Calculated properties

full-Heusler ScCo2Ga | r2SCAN | C_abs/V of a small sphere in water (400–700 nm) 14 μm²/μm³ | C_abs/V of a small sphere in water (700–1350 nm) 6.3 μm²/μm³
Y2Pt6GaB (R-3m) | r2SCAN | L* 79 | CIELAB a* -2 | CIELAB b* (+ yellow, − blue) -1 | CIELAB chroma 2
MgZn4Bi (F-43m) | r2SCAN | density of electronic states at ε_F 0.29 per eV per atom
Rb2NpBr4F2 (C2/m) | r2SCAN+U | electron occupation of the 4p subshell per rubidium atom 6.0 | rubidium 4p band centre (filled states only, valence band top at zero) -9.62 eV | electron occupation of the 6d subshell per neptunium atom 1.5 | neptunium 6d band centre (filled states only, valence band top at zero) -3.02 eV | electron occupation of the 5f subshell per neptunium atom 3.7 | neptunium 5f band centre (filled states only, valence band top at zero) -1.20 eV
BaCaAuTe3 (Cmcm) | r2SCAN+rVV10 | average interband contribution to Im(ε) in the 800–2500 nm range 8.8
Ca2NiMnCm2O8 (Cm) | r2SCAN+U | electron mass parallel to the b-axis 3.5 m_0 | electron mass 16° off the ab-plane normal 11 m_0 | conduction-band effective mass at 16° from the a axis 12 m_0
GdAg2Si2 (I4/mmm) | r2SCAN | V_zz(Si) 0.73 ×10²¹ V/m² | EFG asymmetry parameter η at the Si site 0.10
Ca2BN2 (I4/mmm) | r2SCAN | orbital-resolved DOS at E_F for Ca 3d (eV⁻¹ per Ca atom) 0.41 | orbital-resolved DOS at E_F for B 2p (eV⁻¹ per B atom) 0.10 | orbital-resolved DOS at E_F for N 2p (eV⁻¹ per N atom) 0.081
ScCoGe (P-62m) | r2SCAN | compression modulus 117 GPa
BaRh5As3 (Cmcm) | r2SCAN | V_zz(Ba) 6.21 ×10²¹ V/m² | EFG asymmetry parameter η at the Ba site 0.40 | abs(C_Q) for Ba 35.4 MHz | highest NQR transition frequency for Ba 18.2 MHz
YAg5 (F-43m) | r2SCAN | R(450 nm) 52 % | R(550 nm) 62 % | R(633 nm) 67 % | R(650 nm) 66 %
Na3Cr3SiSe8 (R-3m) | r2SCAN | Si–Se nearest-neighbor distance 2.49 Å | Cr–Se nearest-neighbor distance 2.55 Å | Na–Se nearest-neighbor distance 2.97 Å